DFT results

compound, case, functional, remark, result
an isolated pair of neutral Mg and V atoms, "lowest electronic state found, relative to the separate atoms", scalar-relativistic MP2, not checked against measurements, pair interaction energy at an interatomic distance of 0.45 Å 820.3 eV; pair interaction energy at an interatomic distance of 0.5 Å 599.0 eV; pair interaction energy at an interatomic distance of 0.6 Å 345.6 eV; pair interaction energy at an interatomic distance of 0.7 Å 219.3 eV; pair interaction energy at an interatomic distance of 0.9 Å 99.77 eV; pair interaction energy at an interatomic distance of 1 Å 64.91 eV
isolated neutral Sc–Os atom pair, "lowest-energy state found, with respect to the isolated atoms", scalar-relativistic r²SCAN, not checked against measurements, pair interaction energy at an interatomic distance of 0.7 Å 653.6 eV; pair interaction energy at an interatomic distance of 0.8 Å 375.6 eV; pair interaction energy at an interatomic distance of 0.9 Å 219.2 eV
an isolated pair of neutral Mo and Hf atoms, "lowest electronic state found, relative to the separate atoms", scalar-relativistic LDA, "not checked against measurements; lacks spin-orbit coupling, which matters here", pair interaction energy at an interatomic distance of 1.8 Å -2.435 eV; pair interaction energy at an interatomic distance of 2 Å -4.668 eV; pair interaction energy at an interatomic distance of 2.2 Å -4.801 eV
isolated neutral Pt–Au atom pair, "lowest-energy state found, with respect to the isolated atoms", scalar-relativistic PBE0, "not checked against measurements; lacks spin-orbit coupling, which matters here", pair interaction energy at an interatomic distance of 2 Å 0.845 eV; pair interaction energy at an interatomic distance of 2.2 Å -1.533 eV; pair interaction energy at an interatomic distance of 2.4 Å -2.205 eV
an isolated pair of neutral Ne and Bi atoms, "lowest electronic state found, relative to the separate atoms", scalar-relativistic ωB97M-V, not checked against measurements, pair interaction energy at an interatomic distance of 0.6 Å 723.8 eV; pair interaction energy at an interatomic distance of 0.7 Å 430.7 eV; pair interaction energy at an interatomic distance of 0.8 Å 269.5 eV
isolated neutral He–Al atom pair, "lowest-energy state found, with respect to the isolated atoms", scalar-relativistic r²SCAN, not checked against measurements, pair interaction energy at an interatomic distance of 0.05 Å 5440.6 eV; pair interaction energy at an interatomic distance of 0.07 Å 3502.2 eV; pair interaction energy at an interatomic distance of 0.1 Å 2113.8 eV; pair interaction energy at an interatomic distance of 0.125 Å 1496.7 eV; pair interaction energy at an interatomic distance of 0.15 Å 1105.3 eV; pair interaction energy at an interatomic distance of 0.2 Å 658.6 eV
isolated neutral Rb–Pd atom pair, "lowest-energy state found, with respect to the isolated atoms", scalar-relativistic PBE0, not checked against measurements, pair interaction energy at an interatomic distance of 2.2 Å -0.553 eV; pair interaction energy at an interatomic distance of 2.4 Å -0.992 eV
isolated neutral Al–Ir atom pair, "lowest-energy state found, with respect to the isolated atoms", scalar-relativistic LDA, not checked against measurements, pair interaction energy at an interatomic distance of 0.25 Å 9375.1 eV; pair interaction energy at an interatomic distance of 0.3 Å 5982.5 eV; pair interaction energy at an interatomic distance of 0.35 Å 4013.5 eV; pair interaction energy at an interatomic distance of 0.4 Å 2795.9 eV; pair interaction energy at an interatomic distance of 0.45 Å 1990.1 eV; pair interaction energy at an interatomic distance of 0.5 Å 1437.9 eV
isolated neutral Co–Rh atom pair, "lowest-energy state found, with respect to the isolated atoms", scalar-relativistic r²SCAN, not checked against measurements; r2SCAN's free Co atom has a configuration that isn't the lowest in CCSD(T), pair interaction energy at an interatomic distance of 1.5 Å 6.304 eV; pair interaction energy at an interatomic distance of 1.6 Å 2.475 eV; pair interaction energy at an interatomic distance of 1.8 Å -1.490 eV; pair interaction energy at an interatomic distance of 2 Å -2.552 eV
isolated neutral Se–Lu atom pair, "lowest-energy state found, with respect to the isolated atoms", scalar-relativistic PBE0, not checked against measurements, pair interaction energy at an interatomic distance of 1.4 Å 32.64 eV; pair interaction energy at an interatomic distance of 1.5 Å 20.51 eV; pair interaction energy at an interatomic distance of 1.6 Å 12.07 eV; pair interaction energy at an interatomic distance of 1.8 Å 2.071 eV; pair interaction energy at an interatomic distance of 2 Å -2.562 eV; pair interaction energy at an interatomic distance of 2.2 Å -4.389 eV
isolated neutral Al–Fe atom pair, "lowest-energy state found, with respect to the isolated atoms", scalar-relativistic PBE0, not checked against measurements, pair interaction energy at an interatomic distance of 1.6 Å 3.463 eV; pair interaction energy at an interatomic distance of 1.8 Å 0.779 eV; pair interaction energy at an interatomic distance of 2 Å -0.644 eV; pair interaction energy at an interatomic distance of 2.2 Å -1.310 eV
isolated neutral Al–Sn atom pair, "lowest-energy state found, with respect to the isolated atoms", scalar-relativistic r²SCAN, not checked against measurements, pair interaction energy at an interatomic distance of 2 Å 0.355 eV; pair interaction energy at an interatomic distance of 2.2 Å -1.336 eV; pair interaction energy at an interatomic distance of 2.4 Å -2.141 eV
isolated neutral Al–Mo atom pair, "lowest-energy state found, with respect to the isolated atoms", scalar-relativistic LDA, not checked against measurements, pair interaction energy at an interatomic distance of 0.5 Å 1064.3 eV; pair interaction energy at an interatomic distance of 0.6 Å 594.4 eV; pair interaction energy at an interatomic distance of 0.7 Å 361.2 eV; pair interaction energy at an interatomic distance of 0.8 Å 232.4 eV; pair interaction energy at an interatomic distance of 0.9 Å 152.7 eV; pair interaction energy at an interatomic distance of 1 Å 99.53 eV
isolated neutral N–Ti atom pair, "lowest-energy state found, with respect to the isolated atoms", scalar-relativistic LDA, not checked against measurements, pair interaction energy at an interatomic distance of 0.35 Å 956.0 eV; pair interaction energy at an interatomic distance of 0.4 Å 691.5 eV; pair interaction energy at an interatomic distance of 0.45 Å 513.3 eV; pair interaction energy at an interatomic distance of 0.5 Å 382.3 eV; pair interaction energy at an interatomic distance of 0.6 Å 207.1 eV; pair interaction energy at an interatomic distance of 0.7 Å 111.1 eV
isolated neutral Ar–Ni atom pair, "lowest-energy state found, with respect to the isolated atoms", scalar-relativistic MP2, "not checked against measurements; less sure, as one determinant describes the pair poorly", pair interaction energy at an interatomic distance of 1.8 Å 1.894 eV; pair interaction energy at an interatomic distance of 2.4 Å 0.125 eV; pair interaction energy at an interatomic distance of 2.6 Å 0.054 eV
isolated neutral Mo–W atom pair, "lowest-energy state found, with respect to the isolated atoms", scalar-relativistic PBE0, "not checked against measurements; lacks spin-orbit coupling, which matters here", pair interaction energy at an interatomic distance of 1.8 Å -1.735 eV; pair interaction energy at an interatomic distance of 2 Å -2.963 eV